Computed values

r²SCAN+U predicts that rhombohedral LiCr₂AsO₆ (R3, No. 146) has a Li-site V_zz of 0.103 ×10²¹ V/m², an EFG asymmetry (Li) of 0.00, an absolute value of the nuclear quadrupole coupling constant of lithium of 0.099 MHz, a highest-frequency Li NQR line of 0.050 MHz, an As-site V_zz of 1.16 ×10²¹ V/m² and an EFG asymmetry (As) of 0.00. r2SCAN meta-GGA predicts that rhombohedral NiCu₃ (R3̄m, No. 166) has an unscreened free-electron (Drude) plasma energy of 7.00 eV, a minimum Drude plasma frequency over polarization directions of 6.65 eV, a lowest plasmon frequency of 10.60 eV, a Q_LSP (−ε′/ε″) at 633 nm of 0.76, an α_s (opaque sample) of 27 % and a VLT (10 nm film) of 29 %.